DFT results

Within PBEsol, an atomically thin sheet of SnMgGe2O4 (remark: doubtful: the cell and its end members may not have kept one structure) is found to have an E_mix (reference: MgSn3O4 and MgGe3O4 sheets of the same type) of -2.513 meV atom⁻¹.
A sheet of MgSn2GeO4 was studied in LDA (remark: doubtful: the cell and its end members may not have kept one structure), where its E_mix (reference: MgSn3O4 and MgGe3O4 sheets of the same type) equals 3.971 meV atom⁻¹.